Calculated properties

When a surface Al atom (bonded to F and 3 O, and to F of the adsorbate; 3.5 Å below the adsorbate-free surface's top heavy atom) beside reacted MoF6 (turned into F6MoO (with O from the slab, on Al)) on amorphous Al2O3 with 7.2 F per nm² (coverage 0.90 per nm²) is calculated with HSE06 ΔSCF on r²SCAN+rVV10 geometries (remark: its lab check passed, but had no case like this; one small patch, and a learned potential made the glass; the surface is metastable, as it has a lower form; its calibration, in a metal, may not carry over; other products may be lower), the EB(Al 2p3/2) (adsorbate-free surface E_vac = 0, calibrated to one experimental line) is 81.50 eV.